Calculated properties

Task: estimate the r2SCAN+rVV10 result for the reaction SiH4 → SiH3* + H* (opening one of the surface's Si-Si bonds) on H-terminated Si(110) (one H per top-layer Si atom) (surface cell area 1.25 nm²).
Answer: length of the new Si-Si bond in the product 2.35 Å and length of the new H-Si bond in the product 1.49 Å